Within transition-state theory on rev-vdW-DF2//r2SCAN+rVV10, the reaction SiHCl3(g) → SiCl3* + H* (dissociative adsorption; SiCl3 goes to the Ge atom and H to the Si atom) at the two atoms of one dimer (bare Si and bare Ge) on bare silicon (001) wafer surface, 2×1 reconstructed (2.36 nm² cell) (remark: r2SCAN+rVV10 missed its lab check on barriers) is found to have a log10 of the rate constant of crossing the barrier in s⁻¹ (from the adsorbed state, 800 °C) of 9.8 and a log10 of the rate constant of crossing the barrier in s⁻¹ (from the adsorbed state, 1000 °C) of 10.1.
an isolated pair of neutral Ge and Re atoms (lowest electronic state found, spin-unrestricted) was studied in scalar-relativistic r2SCAN, where its expectation value of S² (0.8 Å apart) equals 0.75, its expectation value of S² (0.9 Å apart) equals 0.76, its expectation value of S² (1 Å apart) equals 0.76, its expectation value of S² (1.1 Å apart) equals 0.76, its expectation value of S² (1.2 Å apart) equals 0.75 and its expectation value of S² (1.3 Å apart) equals 3.76.
Within scalar-relativistic r2SCAN, an isolated Se⁰–Kr⁰ atom pair (lowest electronic state found, spin-unrestricted) is found to have a net number of unpaired spins (3.5 Å apart) of 2.
Within r2SCAN+rVV10, the band of the O-H stretch of OH bonded to Ge (one mode per cell) at the reacting site after the step H2O(g) → OH* + H* (at the two atoms of one dimer (bare Ge and bare Ge)) on H/Si(001)-(2×1) (fully covered apart from the reacting sites) (2.4 nm² cell) (remark: not checked against measurements; this method's intensities are noisy on Si and Ge, and weak ones by twofold or more; the product may have lower forms) is found to have an infrared intensity (per cell, field normal to the surface) of 14 km/mol.
Within r²SCAN, an In atom (neighbours O at 2.01, 2.03 and 2.16 Å; H at 1.84 Å; nearest metal Zn at 3.27 Å; 1.84 Å from the defect) at an O vacancy holding two H (charge +2; as one H on metal and a hydroxyl; the missing O was bonded to 2 In and 1 Zn; nearest metals In at 2.1 Å, Zn at 2.1 Å, In at 2.2 Å, Ga at 2.9 Å and Zn at 3.4 Å) in a-InGaZnO₄ (cooling rate 3 K/ps) (remark: such values missed their lab check, which had only other elements; a learned potential made the glass) is found to have a quadrupole coupling C_Q of ¹¹⁵In of -255 MHz and a field-gradient asymmetry η of 0.88.
Within r²SCAN, silicon-doped GaAs (F-43m) with a dopant concentration of 6.9×10²⁰ atoms/cm³ (3.12% of the arsenic replaced) (periodic array of neutral dopants, at the undoped r2SCAN lattice, no spin-orbit coupling) (remark: the same calculation in HSE06 missed its lab check) is found to have a rise of the absorption edge of 0.399 eV, an optical effective mass of the holes of 0.407 m_e and a unscreened plasma energy of 1.52 eV.
an isolated TiO₂(100) slab of 4 cation planes built from the α-PbO₂-like Pbcn phase (indexed on a 4.5 × 5.5 × 4.9 Å cell, bare) was studied in r2SCAN on r2SCAN+rVV10 geometries (remark: not checked against measurements), where its surface energy (mean of both faces) equals 1.47 J/m² and its magnitude of the difference between its faces' vacuum levels equals 0.00 eV.
Within transition-state theory on CCSD(T)//PBE0-D3(BJ), the gas-phase reaction SiH3(tBu) → SiH4 + Me2C=CH2 (remark: not checked against measurements) is found to have a log10 of the high-pressure rate constant in s⁻¹ (200 °C) of -27.1, a log10 of the high-pressure rate constant in s⁻¹ (300 °C) of -20.0 and a log10 of the high-pressure rate constant in s⁻¹ (400 °C) of -15.0.
a parallel bilayer of WS2 on MoS2 midway between AbA BcB and AbA CaC stacking (sites lettered from the bottom, anions in capitals, strained to a common lattice) was studied in rev-vdW-DF2 (remark: not checked against measurements; sensitive to the choice of valence shells), where its energy relative to AbA BcB stacking equals 15.27 meV per unit cell and its interlayer spacing between the facing atomic planes equals 3.150 Å.
Within RPBE//rev-vdW-DF2, the reaction N(CH3)2* + NH3* → HN(CH3)2* + NH2* on Mo(111) (remark: not checked against measurements) is found to have a reaction energy (each species adsorbed separately) of -0.29 eV.
A surface Ge atom (bonded to H and 3 Ge; 0.4 Å below the adsorbate-free surface's top heavy atom) beside reacted GeH4 (split into GeH3 (on Ge) and H (on Ge)) on bare Ge(100) p(2×2) surface with tilted dimers (coverage 0.78 per nm²) was studied in r2SCAN+rVV10 (remark: other products may be lower), where its bond length Ge-H equals 1.55 Å, its shortest bond length Ge-Ge equals 2.46 Å and its longest bond length Ge-Ge equals 2.59 Å.
an intermediate of the gas-phase silylation Ir(C2H4)2Cp + SiH4 → Ir(C2H4)2(SiH3) + CpH (singlet, whose only reacting bonds are the old Ir-C and the new Ir-Si) was studied in ωB97M-V//ωB97X-D3(BJ) (remark: not checked against measurements), where its enthalpy at 298 K relative to the separated reactants equals 49.6 kJ/mol.
The reaction Mo(cht)(CO)3 → Mo(cht)(CO)2* + CO (Mo(cht)(CO)3 = tricarbonyl(cycloheptatriene)molybdenum) on amorphous Si₃N₄ with 4.3×10¹⁴ cm⁻² NH₂ and 4.3×10¹⁴ cm⁻² NH (1.16 nm² cell, gas at 10 Pa) was studied in transition-state theory on rev-vdW-DF2//r2SCAN+rVV10 (remark: this method missed its lab check on sticking probabilities; its edge-sharing tetrahedra may be unusually reactive; one patch of a glass that a learned potential made; the slab has a lower form), where its Arrhenius activation energy of the reaction from the adsorbed state (250 °C) equals 1.50 eV, its log10 of the rate constant of the reaction from the adsorbed state in s⁻¹ (250 °C) equals -2.3, its log10 of the reverse rate constant in s⁻¹ (250 °C) equals 5.3 and its log10 of the reaction probability per collision (250 °C) equals -13.5.
B on Si's site next to C on O's site in α-quartz SiO2 in P3221 (charge +1, C1 symmetry, local vibrational mode: the 3rd highest of 4) was studied in r²SCAN (remark: its lab check passed, but had no case like this), where its harmonic wavenumber equals 1308 cm-1, its harmonic wavenumber (¹⁰B in place of ¹¹B at the defect's B) equals 1333 cm-1 and its harmonic wavenumber (¹³C in place of ¹²C at the defect's C) equals 1305 cm-1.
The band of the C-C stretch of CH bonded to two C (mixed with the C-C stretch of CH bonded to two C and Cu; the 2nd highest in wavenumber of 3 such; one mode per cell) at the reacting site after the step aniline → NHPh* + H* (aniline dissociates at a bond to H) on clean Cu(111) surface (0.9 nm² cell) was studied in rev-vdW-DF2 (remark: the product may have lower forms), where its mean length of the stretching bonds equals 1.401 Å.
Within detailed balance with unit sticking on r2SCAN+rVV10//rev-vdW-DF2, CO2 adsorbed on Al/Rh-terminated RhAl(110) (remark: the same calculation in rev-vdW-DF2 missed its lab check on binding energies) is found to have a log10 of the desorption rate constant in s⁻¹ (200 °C) of 10.7, a log10 of the desorption rate constant in s⁻¹ (300 °C) of 11.7 and a log10 of the desorption rate constant in s⁻¹ (400 °C) of 12.3.